First-principles data

When AlMn2Hf3C5 [P6_3/mmc] is calculated with DFT (PBE), the total magnetic moment per atom is 0.24 μ_B/atom.
We ran DFT (PBE) on AlGaMn2Ge2 [P4mm] (-0.8% biaxial strain in the (110) plane) and found that its total magnetic moment per atom is 0.58 μ_B/atom.
We ran DFT-LDA on CsMnI3 [P63/mmc] (+3% biaxial strain in the (0001) plane) and found that its total magnetic moment per atom is 0.00 μ_B/atom.
When VInSe4 [P2_1/c] (-1% uniaxial strain along [010]) is calculated with DFT (PBEsol), the total magnetic moment per atom is 0.24 μ_B/atom.